When Rb2Cd3O4 (C2/c) (temperature: 300) is calculated with Boltzmann equation in r2SCAN, the κl,avg (300 K, phonon BTE, r2SCAN) is 0.91 W/(m·K), the lattice thermal conductivity along the least conductive direction at 300 K (BTE, r2SCAN) is 0.76 W/(m·K), the lattice thermal conductivity anisotropy ratio κ_max/κ_min at 300 K (BTE, r2SCAN) is 1.56, the mean relative phonon linewidth at 300 K (r2SCAN) is 5.8 % and the relative coherence contribution to the lattice thermal conductivity at 300 K (r2SCAN) is 33 %.
When CaBe2P2 (P-3m1) is calculated with r2SCAN, the atomic volume is 16.0 Å³ per atom.
When PdGe (Pm-3m) is calculated with PBEsol, the ρ_calc is 9.79 g/cm³ and the total DOS at the Fermi energy is 0.44 per eV per atom.
When barium tantalum gallium silicate (P321) is calculated with r2SCAN, for one domain at 0 K, the absolute c-axis piezoelectric strain coefficient d33 is 0.0 pC/N.
We ran an independent-particle absorption spectrum (r2SCAN+rVV10, shifted to HSE06's gap) on W2PSe4Cl3 (R3) and found that its birefringence value (Δn) at λ = 589 nm is 1.114, its refractive index at 589 nm is 3.24 and its calculated blueshift of the optical absorption onset from the electronic band gap is 0.00 eV.
We ran r2SCAN on CsNb3Te6 (P-1) (wavelength: 555, thickness: 200) (remark: only rough, in a semimetal) and found that its intermediate-to-maximum principal plasma frequency ratio is 0.41.
We ran r2SCAN on RbBiTi2O6 (R3m) and found that its magnetization M is 0.00 μB per atom.
When LiBaBi (P-6m2) is calculated with r2SCAN+rVV10, the effective hole mass mh* along the direction of largest mass is 1.37 m₀, the splitting between the top two valence bands at the VBM is 0.49 eV, the minimum energy separation to the next conduction band for states near the CBM is 1.10 eV, the smallest energy separation to the next band among states near the valence band maximum is 0.00 eV, the averaged effective mass of the heavier carrier type (electron or hole) is 0.23 m₀ and the contrast between electron and hole directions is 1.7.
When Ba2Cd2As3 (C2/m) is calculated with HSE06, the calculated lowest direct bandgap is 0.67 eV.
We ran r2SCAN on PbZrS3 (Pnma) and found that its calculated lowest direct bandgap is 1.26 eV.
When Lu2S (P-3m1) is calculated with r2SCAN (remark: the magnetic order is undecided), the magnetization M is 0.23 μB per atom.
We ran vdW-DF-cx on 3R-zirconium(II) chloride and found that its calculated bandgap energy is 0.82 eV.
When Li9Y (R-3m) is calculated with r2SCAN, the E_form is 0.06 eV/atom.
We ran PBEsol, for the best-conducting or the mean polarisation on SrGa3Ge (I4mm) (wavelength: 800, thickness: 10) and found that its lowest plasmon energy (best-conducting or mean polarization) is 12.72 eV.
We ran r2SCAN on YAsSe (P4/nmm) and found that its E_form is -1.64 eV/atom.
We ran r2SCAN, from the optical spectrum on SrNiIn2 (Cmcm) and found that its Drude plasma frequency is 4.11 eV.